First-principles data

low-density amorphous structure of InGaZnO₄ at 5.24 grams per cubic centimetre, O atom (bonded to 1 In, 1 Ga and 1 Zn; 1.92 Å from the defect) at interstitial H (charge -1; as a hydroxyl; nearest metals Ga at 2.4 Å, Zn at 2.5 Å, Zn at 2.5 Å, In at 2.6 Å and In at 3.1 Å) / HSE06 on r2SCAN geometries (remark: such values missed their lab check; a learned potential made the glass; metals trap two of the electrons, and in HSE06 such forms are almost never as stable as charge +1; includes a lasting rearrangement of the glass) / quadrupole coupling C_Q of ¹⁷O 4.29 MHz
reactant complex of the gas-phase reaction Ru(EtCp)(dmpd) + Si(OH)(NH2)3 → Ru(OSi(NH2)3)(EtCp) + Hdmpd, singlet; second reactant: a molecular model of a silanol on nitride; surface modeled: silicon nitride; Hdmpd: 2,4-dimethyl-1,3-pentadiene, dmpd: 2,4-dimethylpentadienyl / ωB97X-D3(BJ) / entropy at 298 K and 1 bar relative to the separated reactants -189.6 J/(mol K) / total Hirshfeld charge on the first reactant's atoms 0.05 e